Simulation summary

r2SCAN+rVV10 predicts that Pt2NiSe6 (space group C2/m, #12) has a DOS at the Fermi level of 0.11 per eV per atom.
r2SCAN+U shifted to the HSE06 gap predicts that Mn3V2O8 (space group I-4) has a direct absorption onset at α = 1 μm⁻¹ of 2.93 eV, a computed onset–gap separation (E_onset − E_gap) of 0.06 eV, a direct absorption onset at α = 10 μm⁻¹ of 3.23 eV, an optical absorption coefficient for vertical transitions at a wavelength of 589 nm of 0.00 per μm and an ideal solar cell efficiency for a 0.5 μm thick absorber with direct absorption only of 5.4 %.
r²SCAN predicts that AgLaSbF (space group P4/nmm, #129) has an electric field gradient Vzz at La of 8.81 ×10²¹ V/m², an electric field gradient asymmetry η at the lanthanum nucleus of 0.00, a magnitude of e²qQ/h at the La site of 43.9 MHz, a frequency of the uppermost La NQR line of 9.40 MHz, an electric field gradient Vzz at Ag of -1.19 ×10²¹ V/m² and an electric field gradient asymmetry η at the silver nucleus of 0.00.
r²SCAN gives Cd3PtO8B2 (space group C2/m, #12) a nearest-neighbour B–O distance of 1.35 angstrom, a nearest-neighbour Pt–O distance of 2.01 angstrom and a nearest-neighbour Cd–O distance of 2.24 angstrom.
r²SCAN gives Ga2Sr8P (space group C2/m, #12) a nearest-neighbour Sr–P distance of 2.98 angstrom and a nearest-neighbour Sr–Ga distance of 3.23 angstrom.
r2SCAN+U+rVV10 predicts that WNaBr6 (space group C2/c, #15) has a ΔE_hull of 25 meV/atom and a calculated density of 4.74 g/cc.
r²SCAN predicts that CuPt8Ca3 (space group R3m, #160) has a Pt–Pt nearest-neighbor distance of 2.65 angstrom, a nearest-neighbour Pt–Cu distance of 2.75 angstrom and a nearest-neighbour Ca–Pt distance of 3.02 angstrom.
r²SCAN gives CuRh2Sr3 (space group R-3c, #167) a nearest-neighbour Rh–Cu distance of 2.44 angstrom and a nearest-neighbour Sr–Rh distance of 3.10 angstrom.
HSE06 gives ZrMg2N2 (space group P-3m1, #164) a computed band-gap energy of 0.0 eV.
r2SCAN+rVV10 predicts that Eu2GeSe4 (space group P21, #4) has an effective mass of electrons along the crystallographic b axis of 0.70 m_e, a conduction-band effective mass at 6° from the normal to the (001) plane of 0.92 m_e and an electron effective mass along a direction 6° from [100] of 2.2 m_e.
r²SCAN predicts that maghrebite (MgAl2(AsO4)2(OH)2·8H2O) has an elastic stiffness C44 of 20.9 GPa, an elastic stiffness C55 of 30.6 GPa, an elastic stiffness C66 of 36.0 GPa, an elastic stiffness C14 of 1.6 GPa, an elastic stiffness C15 of -0.8 GPa and an elastic stiffness C16 of 3.7 GPa.
r2SCAN+U+rVV10 shifted to the HSE06 gap gives C2H6KO10P2V2 (space group P-1, #2) a direct absorption onset at α = 1 μm⁻¹ of 3.75 eV, a computed onset–gap separation (E_onset − E_gap) of 0.24 eV, a direct absorption onset at α = 10 μm⁻¹ of 5.58 eV, an optical absorption coefficient for vertical transitions at a wavelength of 589 nm of 0.00 per μm and an ideal solar cell efficiency for a 0.5 μm thick absorber with direct absorption only of 0.4 %.
r²SCAN predicts that In3Pd2Ir (space group Cmmm, #65) has a number of electrons in occupied 5p states per In atom of 2.1 and a centroid of the occupied In 5p PDOS (EF = 0) of -4.24 eV.
r²SCAN predicts that GaPdSr2N (space group P21/m, #11) has a reflectance at 450 nm of 30 %, a reflectance at 550 nm of 30 %, a reflectance at 633 nm of 42 % and a reflectance at 650 nm of 42 %.
r2SCAN+rVV10 gives ordered Mg0.8Cd0.2Se (space group P3m1, #156) a modulus of elasticity in shear of 16.1 GPa, an E-modulus of 43.7 GPa, a negative ratio of transverse to axial strain of 0.36, a calculated density of 3.78 g/cc, a bulk modulus (K) of 51.2 GPa and a Ranganathan–Ostoja-Starzewski anisotropy index of 0.09.
r2SCAN+rVV10 predicts that Ti13Te24 (space group P-1, #2) has a nearest-neighbour Ti–Te distance of 2.73 angstrom.